SrCa5Se6 (010) surface in C2/m, monoclinic, 18.9-Å-thick slab | HISS | ionisation energy 5.2 eV
YCu4 in I4/mmm, tetragonal, lutetium incorporated on the yttrium sublattice, 16.7% Lu doping | r2SCAN | lattice parameter a 5.809 angstrom | cell parameter along the c axis 4.479 angstrom | average bond length at the dopant site (16 nearest neighbors) 2.960 angstrom | lattice volume change on a per-atom basis -0.655 %
Cu2GaBSe4 in Ama2, orthorhombic | PBEsol | formation energy per atom -0.2 eV per atom
Sr2Pt3NiAl4 in C222, orthorhombic, hafnium incorporated on the strontium sublattice, site fraction 1/6 | BEEF-vdW (remark: doubtful: it includes the strain energy of another functional's geometry) | substitutional energy 1.2 eV
Ir2Pt2Ni in C2/m, monoclinic | SevenNet-l3i5 (machine-learned potential) | speed of sound (shear waves, polycrystal) 2.079 km s⁻¹ | Debye temperature from elastic wave velocities 285.7 K
antifluorite Na2Se in Fm-3m, cubic, arsenic incorporated on the selenium sublattice, site fraction 1/8 | PBEsol+SOC | cell spin magnetic moment 0.980 μ_B | largest atomic spin magnetic moment 0.305 μ_B | largest orbital moment magnitude on any atom 0.050 μ_B
211 MAX phase Nb2AlC, strontium incorporated on the niobium sublattice, site fraction 1/16 | HSE06 | substitutional energy 4.3 eV
W2Mo3S9Se, sheet | HSE06 | theoretical largest gap near EF 2.212 eV | theoretical E_gap (HOMO-LUMO) 2.212 eV